Si(110) surface with all other surface sites capped by H, reaction CH3* + H* → CH4(g) (recombinative desorption) at two bonded surface atoms (Ge-CH3 and Ge-H), 1.25 nm² cell | HSE06-D3(BJ)//r2SCAN+rVV10 with a ωB97M-V cluster correction (remark: r2SCAN+rVV10 missed its lab check on barriers) | activation barrier from the start of the path: 2.91 eV | energy barrier of the reverse surface reaction, from adsorbed products: 1.90 eV